copper diselenide (C2/m); r²SCAN; plasma frequency 3.98 eV; rms Fermi velocity 4.99 ×10⁵ m/s; resistivity times mean free path 16.3 ×10⁻¹⁶ Ω m²; lowest plasma frequency 1.60 eV; highest plasma frequency 4.96 eV; resistivity times mean free path along best axis 10.2 ×10⁻¹⁶ Ω m² [expt.: CuSe2 (phase not stated): plasma energy = 5.4 eV (approximate, free-carrier part with interband transitions removed, reflectivity Drude-oscillator fit)]
Zn$_{3}$PtIr$_{2}$La$_{3}$ (P$\bar{6}$2m); r²SCAN; plasma frequency 3.15 eV; rms Fermi velocity 3.85 ×10⁵ m/s; resistivity times mean free path 21.2 ×10⁻¹⁶ Ω m²; lowest plasma frequency 2.80 eV; highest plasma frequency 3.74 eV; resistivity times mean free path along best axis 14.0 ×10⁻¹⁶ Ω m²
Cu$_{2}$Ni$_{4}$Ca$_{3}$ (C2/m); r²SCAN; plasma frequency 3.46 eV; rms Fermi velocity 4.04 ×10⁵ m/s; resistivity times mean free path 17.4 ×10⁻¹⁶ Ω m²; lowest plasma frequency 2.96 eV; highest plasma frequency 3.98 eV; resistivity times mean free path along best axis 13.1 ×10⁻¹⁶ Ω m²
Sn$_{2}$ZnCuAs$_{4}$ (I$\bar{4}$); r2SCAN+rVV10; plasma frequency 3.65 eV; rms Fermi velocity 6.13 ×10⁵ m/s; resistivity times mean free path 23.8 ×10⁻¹⁶ Ω m²; lowest plasma frequency 3.56 eV; highest plasma frequency 3.69 eV; resistivity times mean free path along best axis 23.4 ×10⁻¹⁶ Ω m²
Co2AsTe2 (P63/mmc); r2SCAN+rVV10; plasma frequency 3.66 eV; rms Fermi velocity 4.54 ×10⁵ m/s; resistivity times mean free path 17.1 ×10⁻¹⁶ Ω m²; lowest plasma frequency 2.35 eV; highest plasma frequency 4.16 eV; resistivity times mean free path along best axis 13.4 ×10⁻¹⁶ Ω m²
CuIrS4 (P21/c); r²SCAN; plasma frequency 1.48 eV; rms Fermi velocity 2.60 ×10⁵ m/s; resistivity times mean free path 65.6 ×10⁻¹⁶ Ω m²; lowest plasma frequency 1.16 eV; highest plasma frequency 1.84 eV; resistivity times mean free path along best axis 48.4 ×10⁻¹⁶ Ω m²
In$_{4}$IrRhBa$_{2}$ (Amm2); r²SCAN; plasma frequency 3.65 eV; rms Fermi velocity 5.50 ×10⁵ m/s; resistivity times mean free path 21.7 ×10⁻¹⁶ Ω m²; lowest plasma frequency 2.73 eV; highest plasma frequency 4.25 eV; resistivity times mean free path along best axis 16.5 ×10⁻¹⁶ Ω m²
SnCu$_{6}$Ge (P$\bar{6}$m2); r²SCAN; plasma frequency 6.88 eV; rms Fermi velocity 9.70 ×10⁵ m/s; resistivity times mean free path 10.3 ×10⁻¹⁶ Ω m²; lowest plasma frequency 6.69 eV; highest plasma frequency 7.26 eV; resistivity times mean free path along best axis 9.34 ×10⁻¹⁶ Ω m²
SnPdTi$_{2}$ (P4/mmm); r²SCAN; plasma frequency 4.29 eV; rms Fermi velocity 4.64 ×10⁵ m/s; resistivity times mean free path 13.4 ×10⁻¹⁶ Ω m²; lowest plasma frequency 3.33 eV; highest plasma frequency 4.69 eV; resistivity times mean free path along best axis 11.5 ×10⁻¹⁶ Ω m²
GaHf$_{2}$Ge (P2$_{1}$/m); r²SCAN; plasma frequency 4.02 eV; rms Fermi velocity 5.76 ×10⁵ m/s; resistivity times mean free path 17.9 ×10⁻¹⁶ Ω m²; lowest plasma frequency 3.03 eV; highest plasma frequency 5.27 eV; resistivity times mean free path along best axis 10.3 ×10⁻¹⁶ Ω m²
AgPt$_{2}$Sc$_{2}$ (P4/mbm); r²SCAN; plasma frequency 4.55 eV; rms Fermi velocity 4.84 ×10⁵ m/s; resistivity times mean free path 12.8 ×10⁻¹⁶ Ω m²; lowest plasma frequency 4.08 eV; highest plasma frequency 5.37 eV; resistivity times mean free path along best axis 10.3 ×10⁻¹⁶ Ω m²
Cu$_{9}$SrSi$_{4}$ (I4/mcm); r²SCAN; plasma frequency 3.25 eV; rms Fermi velocity 6.07 ×10⁵ m/s; resistivity times mean free path 29.5 ×10⁻¹⁶ Ω m²; lowest plasma frequency 2.48 eV; highest plasma frequency 3.58 eV; resistivity times mean free path along best axis 24.3 ×10⁻¹⁶ Ω m²
V$_{3}$Nb$_{2}$B$_{6}$ (Cmmm); r²SCAN; plasma frequency 4.15 eV; rms Fermi velocity 4.39 ×10⁵ m/s; resistivity times mean free path 13.3 ×10⁻¹⁶ Ω m²; lowest plasma frequency 3.65 eV; highest plasma frequency 4.40 eV; resistivity times mean free path along best axis 11.3 ×10⁻¹⁶ Ω m²
NiCa$_{2}$O$_{4}$ (I4/mmm); r2SCAN+U; plasma frequency 2.29 eV; rms Fermi velocity 2.11 ×10⁵ m/s; resistivity times mean free path 25.5 ×10⁻¹⁶ Ω m²; lowest plasma frequency 1.73 eV; highest plasma frequency 2.52 eV; resistivity times mean free path along best axis 25.1 ×10⁻¹⁶ Ω m²
In$_{7}$Rh$_{4}$Y$_{3}$ (C2/m); r²SCAN; plasma frequency 3.50 eV; rms Fermi velocity 4.52 ×10⁵ m/s; resistivity times mean free path 19.3 ×10⁻¹⁶ Ω m²; lowest plasma frequency 2.42 eV; highest plasma frequency 4.57 eV; resistivity times mean free path along best axis 11.9 ×10⁻¹⁶ Ω m²
Zn$_{3}$Pd$_{2}$NiZr$_{3}$ (P$\bar{6}$2m); r²SCAN; plasma frequency 3.47 eV; rms Fermi velocity 3.30 ×10⁵ m/s; resistivity times mean free path 14.5 ×10⁻¹⁶ Ω m²; lowest plasma frequency 2.87 eV; highest plasma frequency 4.44 eV; resistivity times mean free path along best axis 9.76 ×10⁻¹⁶ Ω m²